formula & symmetry & theory & density of states within about 0.4 eV of the Fermi level [states/eV per atom] & spin polarisation near the Fermi level [%] & largest spin moment on one atom [μB] \\
\hline
V3TiO8 & Pmmm & PW91 & 0.526 & 82.35 & 1.049 \\